First-principles data

* Lu2Al2GaN5 (#166), [1-100] axis strained uniaxially by -1.2%: DFT-r2SCAN volume 10 Å3/atom
* GaAs (gallium(III) arsenide) (#107): DFT-PBEsol lowest ω_opt(Γ) (< 0 if imaginary) 162.4 cm^-1
* MgZrZn2 (#123): PET-MAD-S 1.6 (machine-learned potential) (remark: without LO-TO splitting) highest phonon wavenumber at q = 0 (without LO–TO splitting) 231 cm^-1
* thortveitite-type indium germanate, (001) biaxial strain, ε = +1.5%: DFT-HSE06 calculated band gap 3.7 eV [experiment: unstrained In2Ge2O7 (C2/m): band gap 4.43 eV]